Computed values

| Compound | Case | Method | Remark | Result |
|---|---|---|---|---|
| polar orthorhombic (Pca21) Hf0.5Zr0.5O2 with Sn on 18.8% of the cation sites | cell relaxed to zero stress, single Hf13Zr13Sn6O64 SQS, all units switched together via the tetragonal structure | r2SCAN+rVV10 | this method missed its lab check; real films switch at far lower fields | theoretical intrinsic coercivity from the steepest slope of the polarization-reversal path, forward 15.5 MV/cm; intrinsic Ec from the steepest slope of the path (backward) 14.1 MV/cm |
| unimolecular decomposition of ZnCl(O2CH)(g) to Zn(O2CH)(g) and Cl(g) | - | CCSD(T)//ωB97X-D3(BJ) | not checked against measurements | energy required to break the bond at T = 0 K 4.48 eV |